formula & space group & system & method & result \\
\hline
ordered ScRuAs$_{0.5}$P$_{0.5}$ & P$\bar{6}$ & - & MACE-MPA-0 (machine-learned potential) & formation energy from the elements -1.03 eV atom⁻¹ \\
TiMo2Co2Si3 & Cmcm & at 6 GPa & r²SCAN+rVV10 & electronic DOS in a window of about ±0.4 eV centered on the Fermi energy 0.401 states/eV per atom \\
PdPtFe$_2$ & P4/mmm & - & EAM (force field) & V/N 13.1 Å3/atom \\
2H-Si$_{0.5}$Ge$_{0.5}$ & - & -1.5% [1$\bar{1}$00] uniaxial strain & DFT (PBEsol) & a-axis length 3.860 Å; unit-cell edge length c 6.452 Å; ρ 3.981 g/cm3; average nearest-neighbor distance ⟨d$_{NN}$⟩ 2.376 Å; shortest Si nearest-neighbour distance 2.376 Å; longest Si bond length in the first coordination shell 2.407 Å \\